Simulation summary

- electron-impact fragmentation of FeBr(CO) gas into the cation Fe(CO)⁺ and the atomic anion Br⁻: B2GP-PLYP-D3(BJ)//ωB97X-D3(BJ) (remark: not checked against measurements) thermochemical threshold E_th(0 K) 7.74 eV
- electron-impact fragmentation of SeBr(NH2) gas into the cation Se(NH2)⁺ and the atomic anion Br⁻: B2GP-PLYP-D3(BJ)//ωB97X-D3(BJ) (remark: not checked against measurements) thermochemical threshold E_th(0 K) 7.36 eV
- AlN, germanium-for-nitrogen substitution (Ge_N), lowest-energy configuration for each charge state: DD-r2SCAN (remark: not checked against measurements) transition level ε(0/-) measured from the VBM 3.48 eV, ∂(ε(0/-1) − E_VBM)/∂P 10 meV/GPa, rate of change with pressure of E_C − E_T for the (0/-1) level 34 meV/GPa
- cyclo[C(CH(CH3)2)CH2CH2C(CH3)CHCH]* on Ru(0001): rev-vdW-DF2 ΔZPE of adsorption -0.12 eV, sum of net atomic Bader charges over the adsorbate -0.29 e, work function change upon adsorption at one adsorbate per 1.59 nm² -1.05 eV, highest harmonic vibrational frequency of the adsorbate 3017 cm-1
- fragmentation of surface-bound SiHOCH(CH3)2 into surface-bound CH3CH(CH3)O and SiH on the Si-terminated (021) plane of C49-type TiSi2 (a shortest, b longest): RPBE//rev-vdW-DF2 (remark: not checked against measurements; the surface itself rearranges) reaction energy for separately adsorbed reactants and products -0.92 eV
- ZnInGaO4 (space group R3m, #160), arsenic-for-indium substitution (As_In), modeled as ordered, uncharged defect: DFT-r2SCAN As–O interatomic distance (3 closest O neighbours) 1.96 Å, harmonic arsenic–oxygen stretch constant for the 3 closest oxygen atoms 3.4 eV/Å², distance from As to each of its 4th through 5th closest O neighbors 2.43 Å, As–O stretching force constant for the 4th to 5th nearest O atoms -1.0 eV/Å², distance between As and its 6th closest O neighbour 2.46 Å, As–O stretching force constant for the 6th nearest O atom -1.0 eV/Å²
- isolated Cd⁰–I⁰ atom pair, lowest state found, head-on (180° c.m. scattering), c.m. energies: scalar-relativistic CCSD(T) (remark: not checked against measurements; less sure, as one determinant describes the pair poorly) minimum approach distance at an energy of 300 eV 0.996 Å
- dissociation of adsorbed NHNH into adsorbed NHN and H on Ir(211): RPBE//rev-vdW-DF2 (remark: not checked against measurements) reaction energy for separately adsorbed reactants and products -0.13 eV
- isolated Ag⁰–La⁰ atom pair, spin treatment: unrestricted, state: lowest found: scalar-relativistic MP2 (remark: unlike r2SCAN's) number of excess majority-spin electrons at a distance of 0.6 Å 4, number of excess majority-spin electrons at a distance of 2.2 Å 0.00, number of excess majority-spin electrons at a distance of 2.4 Å 0.00
- Al-terminated θ-CuAl2(100) surface with one O adatom per supercell, cleavage plane chosen to leave the surface layer 1.09 Å above the adjacent (Al) layer, 115 Å² in-plane cell: DFT-r2SCAN (remark: not checked against measurements; the bare face reconstructs in this cell; includes a change of the whole surface's reconstruction) k∥-conserving fraction of electron reflection 0.59, electron interband reflection coefficient 0.34
- zinc- and silicon-codoped wurtzite GaN, with 8.33% and 8.33% of cation sites occupied, respectively, (0001) film, +2% epitaxial strain, one Ga40Zn4Si4N48 SQS supercell: r2SCAN+rVV10 (remark: not checked against measurements) square of the thickness-mode electromechanical coupling factor k_t 2.8 %
- SrVO3(001)/Pca2_1-Hf0.5Zr0.5O2(001)/SrVO3(001) heterostructure in short circuit with VO2 electrode termination at both interfaces, 8 cation planes thick, ordered alloy, cubic perovskite SrVO3 strained to fit the film, abrupt single-domain model, polarization counted from cubic fluorite, planes counted from the interface that the polarization points away from: r2SCAN+rVV10 (remark: not checked against measurements; the electrode is strained by up to 6.8%; an electrode reconstructed) PDOS of cation plane 1 at the Fermi level 0.042 per eV per cation, PDOS of cation plane 2 at the Fermi level 0.0021 per eV per cation, PDOS of cation plane 3 at the Fermi level 0.00011 per eV per cation, PDOS of cation plane 4 at the Fermi level 1.1e-05 per eV per cation, PDOS of cation plane 5 at the Fermi level 2.2e-05 per eV per cation, PDOS of cation plane 6 at the Fermi level 0.00026 per eV per cation
- aqueous species MoO3(H2SiO4)²⁻, tetrahedral, singlet, ligand bound by 1 O, protonated at O ×2; ligand, in any protonation state: silicate: ωB97M-V/SMD//B3LYP-D4 with no outer waters Wiberg bond order of the Mo–O bond to the ligand 0.74, WBI(Mo–O_oxo) 1.47
- the reaction SiClN(C(CH3)(NCH(CH3)2))(CH(CH3)2)* → iPr-amd* + SiCl* on Ni-terminated δ-Ni2Si(100) (axes b < a < c), iPr-amd: N,N'-diisopropylacetamidinate: rev-vdW-DF2 (remark: not checked against measurements) reaction energy for separately adsorbed reactants and products 0.19 eV
- a-Y2Si2O7, reaction Si-O + H2O → Si-OH + H-O of one molecule with one Si-O bond, for one 1.62 Å Si–O bond chosen for a low-energy transition state, attacked Si bonded to 4 O, leaving O bonded to 1 Si and 2 Y at 94° and 126° to that bond: rev-vdW-DF2 on r2SCAN+rVV10 geometries (remark: the same calculation in r2SCAN+rVV10 missed its lab check on reaction energies; a learned potential made the glass; other bonds change too; the search is unsure in glasses with a metal; the attacked bond doesn't fully break) reaction energy relative to the gas-phase molecule and the pristine glass (negative = exothermic) 0.24 eV
- amorphous indium gallium oxide with an atomic In:Ga ratio of 1:1, Ga atom (neighbours O at 1.80, 1.86 and 1.89 Å; H at 1.62 Å; nearest metal Ga at 2.83 Å; 1.62 Å from the defect) at an O vacancy holding one H (charge -1; as H on metal; the missing O was bonded to 1 In and 2 Ga; nearest metals Ga at 1.9 Å, Ga at 2.0 Å, In at 2.2 Å, In at 3.1 Å and Ga at 3.2 Å): r2SCAN ΔSCF (remark: not checked against measurements; a learned potential made the glass; it may ionize in a larger cell; metals trap two of the electrons, and in HSE06 such forms are almost never as stable as charge +1; without the cell's charged background, about 0.2 eV higher per unit of positive charge) Ga 2p BE shift vs. mean Ga BE of the defect-free film -0.10 eV